Hf2TiSnC4 (P3m1) by PET-MAD-S 1.6 (machine-learned potential) (remark: without LO-TO splitting) → ω_max(Γ) 724 1/cm
C₂H₃HgClN (P2₁/m) by r²SCAN+D3(BJ) (remark: without LO-TO splitting) → ω_max(Γ) 3129 1/cm
NbNi2 (Immm), +3.6% biaxial strain in the (001) plane by r2SCAN meta-GGA (remark: without LO-TO splitting) → ω_max(Γ) 232 1/cm
HfAuZn (P6̄m2) by DFT (PBEsol) (remark: without LO-TO splitting) → ω_max(Γ) 213 1/cm
Li₃ClI₂ (Imm2), (001) plane strained biaxially by +1.5% by DFT (PBEsol) (remark: without LO-TO splitting) → ω_max(Γ) 355 1/cm
TiTaSb (I4/mmm), +3.6% shear strain between [001] and [110] by DFT (PBEsol) (remark: without LO-TO splitting) → ω_max(Γ) 249 1/cm
CoFe₈ (I4/mmm) by EAM (force field) (remark: without LO-TO splitting) → ω_max(Γ) 238 1/cm
GaGeO₃ (P3̄1m), ε_[112̄0] = -2.4%, uniaxial by r2SCAN meta-GGA (remark: without LO-TO splitting) → ω_max(Γ) 810 1/cm